First-principles data

Q: What does RPBE//rev-vdW-DF2 give for CCHCHCHC* → CHCHC* + CHC* on Al-terminated γ-TiAl(110) (remark: a much lower path may exist)?
A: The transition-state energy relative to the adsorbed reactant is 1.52 eV.

Q: What does r2SCAN+rVV10 give for AlN, layered hexagonal, buckling suppressed by constraint, In dopant on 33.3% of cation sites (εxx = εyy = +1% referred to the wurtzite phase's (0001) plane, one SQS realization, Al32In16N48)?
A: The effective coordination number of Al is 3.4, the mean interatomic distance from Al to its bonded neighbors is 1.847 angstrom, the effective coordination number of In is 3.7, the mean interatomic distance from In to its bonded neighbors is 2.072 angstrom, the effective coordination number of N is 3.2 and the mean interatomic distance from N to its bonded neighbors is 1.888 angstrom.

Q: What does r2SCAN+rVV10 give for a free-standing (010) film of 10 cation layers cut from β (C2/m) Ga2O3 (indexed on a 12.2 × 3.0 × 5.8 Å cell, with 2 × (O replaced by 2 F) on each face per 69 Å² cell) (remark: not checked against measurements)?
A: The cation interlayer distance d_1,2, counted from the higher-vacuum-level face is 1.376 angstrom, the cation interlayer distance d_2,3, counted from the higher-vacuum-level face is 1.590 angstrom, the cation interlayer distance d_3,4, counted from the higher-vacuum-level face is 1.498 angstrom, the cation interlayer distance d_4,5, counted from the higher-vacuum-level face is 1.538 angstrom, the cation interlayer distance d_5,6, counted from the higher-vacuum-level face is 1.507 angstrom and the cation interlayer distance d_6,7, counted from the higher-vacuum-level face is 1.536 angstrom.

Task: estimate the harmonic transition-state theory on RPBE//rev-vdW-DF2 result for the reaction SiH2CH2CHCH2(a) → SiHCH2CHCH2(a) + H(a) on δ-Ni2Si(100), Ni termination, b < a < c axis convention.
Answer: log10 of the forward rate constant in s⁻¹ at 200 °C 9.5, log10 of the forward rate constant in s⁻¹ at 300 °C 10.2, log10 of the forward rate constant in s⁻¹ at 400 °C 10.7 and 300 °C reverse rate constant per site at unit coverages, log10(k/s⁻¹) 12.8

Task: estimate the r2SCAN ΔSCF on r2SCAN+rVV10 geometries result for a surface Ru atom (bonded to 6 Al and 4 Ru, and to Si of the adsorbate; 0.1 Å below the adsorbate-free surface's top heavy atom) beside intact adsorbed SiF4 on bare RuAl(110) (coverage 1.00 per nm²) (remark: its lab check passed, but had no case like this; partly dissociated, with a bond stretched by over 18%; its calibration, in a metal, may not carry over; at best metastable, as a reacted form is lower).
Answer: Ru 3d5/2 XPS peak position on a Fermi-referenced binding-energy scale calibrated with one measured line 278.76 eV

Task: estimate the ωB97M-V//ωB97X-D3(BJ) result for gas-phase dissociative attachment (e + SiH(OH)2 → OH⁻ + SiH(OH)) (remark: not checked against measurements).
Answer: thermodynamic threshold energy at 0 K 2.09 eV

Q: What does DFT (r2SCAN) give for monoclinic (P21/c) Hf0.5Zr0.5O2 with Al on 3.12% of the cation sites, Ga on 3.12% of the cation sites and compensating vacancies on 1.56% of the O sites (stress-free, one quasi-random Hf15Zr15AlGaO63 cell)?
A: The mean static dielectric constant at fixed strain is 18.5, the lowest eigenvalue of the clamped static dielectric tensor is 15.6, the median principal value of the static relative permittivity tensor, constant strain is 19.1 and the largest principal static dielectric constant at fixed strain is 20.9.

Q: What does PBE0-D3(BJ)//ωB97X-D3(BJ) give for the bimolecular oxidative-addition reaction between Ru(CH2CHCHCH2)(CO)2(g) and SiH4(g) producing RuH(CH2CHCHCH2)(SiH3)(CO)2(g) (remark: the same calculation in ωB97M-V missed its lab check on transition metals' reaction enthalpies; the bond is only partly broken in the product)?
A: The ΔHr(T = 298 K) is -112.2 kJ/mol.

Q: What does r2SCAN on HSE06 geometries give for interstitial Ti in wurtzite GaN (space group P63mc) (charge +1, spin 3/2, about C3v symmetry) (remark: the ground state is unsure)?
A: The total gallium spin population is 0.46 electrons, the total nitrogen spin population is 0.70 electrons and the total titanium spin population is 1.83 electrons.

Task: estimate the transition-state theory on optB88-vdW//r2SCAN+rVV10 result for aniline adsorbed on bare cobalt(0001) (A = 0.84 nm², P = 10 Pa) (remark: not checked against measurements).
Answer: log10 θeq of the intact molecule at 250 °C, neglecting reactions 0.0

Q: What does HSE06 on r2SCAN geometries give for the extrinsic stacking fault (ESF) on (111) in cubic aluminium phosphide (space group F-43m) (remark: not checked against measurements)?
A: The planar fault energy is 15.9 mJ/m².

Q: What does scalar-relativistic r2SCAN give for a neutral Y atom interacting with a second neutral Y atom in vacuum (most stable electronic state found)?
A: The ΔE from the lowest to the next-lowest electronic configuration found at R = 2.6 Å is 0.13 eV.

Task: estimate the RPBE//r2SCAN+rVV10 result for the etch step (*N)SiF3 + HCl(g) → *NH + SiClF3(g) (HCl breaking the last Si-N back bond; once the site has reacted with 2 HF) on amorphous Si3N4 with 4.3 NH2 and 4.3 NH per nm² (at the Si that starts bonded to F at 1.58, F at 1.58, F at 1.58 and N at 1.67 Å, whose 1.67 Å bond breaks, 1.16 nm² cell) (remark: not checked against measurements; one patch of a glass that a learned potential made; one site of one small amorphous model; the surface is metastable, as it has a lower form).
Answer: adsorption energy of the pre-reaction complex (negative if exothermic) 0.05 eV

Task: estimate the DFT (r2SCAN) result for an O atom (bonded to 1 In and 2 Ga at 1.91 to 2.09 Å) in amorphous In-Ga-Zn oxide (In:Ga:Zn = 1:3:2) (defect-free, quenched sample 3) (remark: such values missed their lab check; a learned potential made the glass).
Answer: ¹⁷O C_Q 4.97 MHz and quadrupolar asymmetry parameter ηQ 0.52

Q: What does LAK ΔSCF on r2SCAN geometries give for a Zn atom (neighbours O at 1.90, 1.94, 1.95 and 2.10 Å; nearest metal Zn at 2.92 Å) in a-In–Ga–Zn–O with cation ratio In:Ga:Zn = 1:1:2 (defect-free quenched configuration #1) (remark: not checked against measurements; a learned potential made the glass)?
A: The XPS chemical shift ΔEb of the Zn 2p level relative to its mean in the defect-free film is 0.02 eV.

Task: estimate the r2SCAN-D4/SMD//B3LYP-D4 result for the aqueous oxidation of the Ge-Si bond of Ge(SiH3)(OH)2-SiH3 (a cluster model of SiGe) by H2O2 with HF (3 further explicit waters, etchant at 1 mol/L, its parts already together, multistep oxidation) (remark: this method missed its lab check).
Answer: Gibbs energy of the third intermediate relative to the separated reactants (with the bond broken and nothing in its place, 25 °C) 12.5 kJ/mol, Gibbs energy of the fourth intermediate relative to the separated reactants (with the bond broken and nothing in its place, 25 °C) 14.9 kJ/mol, Gibbs energy of the fifth transition state relative to the separated reactants (Ge-O forms and O-O breaks, 25 °C) 26.9 kJ/mol and ΔGPC relative to isolated reactants (T = 25 °C) -445.0 kJ/mol

Task: estimate the PBE0-D3(BJ) result for the gas-phase reaction GeH3Et → GeH2Et + H.
Answer: interatomic distance from germanium to the hydrogen atom of the leaving ligand in the reactant 1.532 angstrom, Σ(Wiberg-Mayer bond orders) to the leaving ligand 0.96, relaxed force constant (1/compliance constant) of the scissile bond 264 N/m, total Bader charge of the departing ligand in the reactant complex -0.36 e and vertical electronic dissociation energy (unrelaxed fragments) 360 kJ/mol

Q: What does ωB97M-V//ωB97X-D3(BJ) give for the gas-phase dissociative ionization e⁻ + GeMe3(OSiMe3) → GeMe3⁺ + OSiMe3 + 2 e⁻ (remark: not checked against measurements)?
A: The thermodynamic threshold energy at 0 K is 11.01 eV.

Q: What does PBEsol (partly with r2SCAN force constants) + T-matrix and Boltzmann transport give for a Mg_i center in aluminum nitride (defect charge +2, conc. 1E20 cm-3, w/o free-carrier scattering, directional avg.) (remark: the same calculation in r2SCAN missed its lab check on dopants that give free carriers; the defect's scattering is probably a little low)?
A: The decrease in the lattice contribution to the thermal conductivity at 300 K is 48 % and the defect contribution to the thermal resistivity at 300 K is 2.9 m K/kW.

Task: estimate the RPBE on r2SCAN geometries result for 1/2[1-11](110) slip in cubic iron monoaluminide (space group Pm-3m) (remark: not checked against measurements).
Answer: γus (normal relaxation only) 756 mJ/m² and generalized stacking fault energy (GSFE) at the end of the slip path, relaxed only normal to the fault plane 233 mJ/m²

Q: What does hybrid DFT (HSE06) give for a N_i center in silicon (at the global minimum of its migration energy profile) (remark: the same calculation in r2SCAN missed its lab check)?
A: The lowest principal value of the elastic dipole tensor for q = -1, EF = E_VBM (positive = expansive) is 0.5 eV, the intermediate principal value of the elastic dipole tensor (positive = expansive) for charge state -1, Fermi level at the VBM is 0.6 eV and the largest principal elastic dipole component, q = -1, Fermi level referenced to and set at the VBM (positive sign for lattice dilation) is 17.6 eV.

Q: What does a collision-limit estimate on r2SCAN-D4//PBE0-D3(BJ) give for the gas-phase reaction MoMe6 → MoMe5 + Me (remark: not checked against measurements)?
A: The log10 of an upper bound on the high-pressure rate constant in s⁻¹ at 200 °C is 10.3, the log10 of an upper bound on the high-pressure rate constant in s⁻¹ at 300 °C is 11.9 and the log10 of an upper bound on the high-pressure rate constant in s⁻¹ at 400 °C is 13.1.

Task: estimate the rev-vdW-DF2 result for SiHN(C(CH3)(NCH(CH3)2))(CH(CH3)2) adsorbed on Si-terminated CoSi2(111) (remark: this method missed its lab check).
Answer: formation energy relative to CH4(g), NH3(g), SiH4(g) and H2(g) 4.66 eV

Q: What does r2SCAN+rVV10 give for tin–nitrogen-vacancy complex, with tin on the boron sublattice, in a free-standing hexagonal BN monolayer?
A: The ground-state charge for electron chemical potential at midgap is 0.00 e.